Computed values

Crystal  Symmetry  Case  Functional  dNN(As–Be) [Å]  As–Be stretching force constant for the nearest Be atom [eV/Å²]
wurtzite BeO  P63mc  interstitial As (As_i), charge +3  hybrid DFT (HSE06)  2.09  11.4